Calculations on non-crystalline Hf₀.₄₈Ti₀.₂₂Al₀.₁₅La₀.₁₅O₁.₈₅ with r2SCAN+rVV10 (remark: a learned potential made the glass) yield a density of 7.063 g/cc, an E-modulus of 122.776 GPa, an average number of nearest neighbors per cation of 6.113, a mean bond length of 2.117 Å and an energy of formation of -3.599 eV atom⁻¹.